Computed values

According to r2SCAN, the (0 1 0) surface of Y2Ni2Au (Cmmm, No. 65) has an adsorption energy of OH by r2SCAN of -1.94 eV, an adsorption energy of Cl by r2SCAN of -2.74 eV and an adsorption energy of Cl less that of OH by r2SCAN of -0.805 eV.